{"formula": "rocksalt EuO", "observed": "ordered moment = 6.9 μB (rock salt, for Eu)", "xc": "PBE", "mean carrier speed at the Fermi energy [10⁵ m/s]": 1.364, "maximum local spin moment [μB]": 6.572}